DFT results

## ordered Hg0.5Cd0.5S [#122], temperature: 300, grain: 50, mass of: Hg, mass: 112.4
Boltzmann equation in PET-MAD, on a structure that the potential relaxed and DFT didn't, with Hg's mass set to 112.4 results
average lattice thermal conductivity at room temperature for a grain size of 50 nm (BTE, machine-learning potential, atomic mass of one element changed): 0.76 W m⁻¹ K⁻¹

## palladium triphosphide [#204]
r2SCAN results
density: 4.84 g cm⁻³
signed distance to the hull of all other phases (positive above): 81 meV atom⁻¹
cohesive energy (E_coh): 3.86 eV per atom
electronic density of states at the Fermi level N(EF): 0.48 per eV per atom
experiment: density = 5.787 g/cm³ (x-ray)

## Ge3Te2Se [Cm]
r2SCAN+rVV10 results
formation energy from the elements: -0.09 eV per atom

## ordered Ge0.5Si0.5S2 [#115]
r2SCAN+rVV10 results
formation energy from the elements: -0.53 eV per atom

## Au-Be compound Au4Be3 [#139]
r2SCAN results
modulus of rigidity (G): 44 GPa
Young's modulus: 119 GPa

## Ta4MoC4 [I4/m], spin-orbit: if heavy
Eliashberg theory (on r2SCAN's linear response, with PBEsol's spin-orbit correction) results
isotropic Eliashberg Tc: 0.6 K
anisotropic Eliashberg Tc (r2SCAN, with any spin-orbit correction): 0.7 K
electron-phonon coupling constant λ: 0.42
ω_log (r2SCAN, with any SOC correction): 24.5 meV
Sommerfeld coefficient γ (r2SCAN, SOC-corrected where applicable): 7.44 mJ/(mol K²)
clean-limit London penetration depth (r2SCAN, with any spin-orbit correction): 62 nm

## magnesium zirconium tantalum nitride (Mg5ZrTa2N8) [#2]
r2SCAN results
signed distance to the hull of all other phases (positive above): 10 meV atom⁻¹

## NaTi2BrCl8 [P21]
r2SCAN+U+rVV10 results
κL along a at room temperature (BTE, r2SCAN+U): 0.47 W m⁻¹ K⁻¹
κ_lat,b (300 K, BTE, r²SCAN+U): 0.67 W m⁻¹ K⁻¹
c-axis lattice thermal conductivity at room temperature from the Boltzmann transport equation with r2SCAN+U: 0.42 W m⁻¹ K⁻¹
4-phonon to total scattering rate ratio τ_4ph⁻¹/τ_tot⁻¹ for heat-carrying modes (phonon BTE, r2SCAN+U, 300 K): 22.0 %
phonon mean free path at 50% cumulative lattice thermal conductivity at room temperature (BTE, r2SCAN+U): 5.4 nm
κl,avg (300 K, isotopically pure, BTE, r²SCAN+U): 0.53 W m⁻¹ K⁻¹

## In2ON [#123]
r2SCAN results
density: 7.85 g cm⁻³
signed distance to the hull of all other phases (positive above): 400 meV atom⁻¹
cohesive energy (E_coh): 3.53 eV per atom
electronic density of states at the Fermi level N(EF): 0.26 per eV per atom

## Zr5Ti4 [P6/mmm]
r2SCAN, from the Fermi surface results
mean plasma energy ħω_p: 2.59 eV

## Sc-Hf-Co compound ScHfCo4 [#216]
r2SCAN, at 300 K with vibrations results
vibrationally corrected r²SCAN volume at room temperature: 13.74 Å³ per atom

## titanium nitride (Ti4N3) [#65]
anisotropic Eliashberg theory in r2SCAN results
anisotropic Eliashberg Tc (r2SCAN): 2.1 K